Computed values

TaNbN2 in Fdd2 by GGA-PBE (remark: doubtful: it includes the strain energy of another functional's geometry) -> energy relative to the Pmm2 order 0.538 meV/atom
Mo₂S₃Se in P2₁/m, #11 by PBE+D3(BJ) -> energy relative to the Pmm2 order -0.320 meV/atom
HgCdSeTe in Pm, #6 by r²SCAN -> energy relative to the Pmm2 order -1.124 meV/atom
Pb₂HfSnO₆ in Amm2, #38 by LDA (remark: doubtful: it includes the strain energy of another functional's geometry) -> energy relative to the Pmm2 order -7.754 meV/atom
InGaPSb in Pm, #6 by PBEsol+D3 -> energy relative to the Pmm2 order 8.879 meV/atom
Hf₃ZrO₈ in P1̄, #2 by LDA (remark: doubtful: it includes the strain energy of another functional's geometry) -> energy relative to the Pmm2 order 0.106 meV/atom
Sc₂AlInN₄ in C2, #5 by GGA-PBE (remark: doubtful: it includes the strain energy of another functional's geometry) -> energy relative to the Pmm2 order -14.41 meV/atom
W₂S₃Se in P2/m, #10 by LDA (remark: doubtful: it includes the strain energy of another functional's geometry) -> energy relative to the Pmm2 order -1.216 meV/atom